C on O's site with added H near the interface of amorphous SiO2 on amorphous InGaZnO4 (model 2), 1.7 Å into the amorphous SiO2 from interface 1 by HSE06 hybrid DFT (remark: one site in one model; the passivant doesn't stay bonded at the defect; this method missed its lab check) → isotropic C-13 HFC of the atom with the most spin, q = +4 204.0 MHz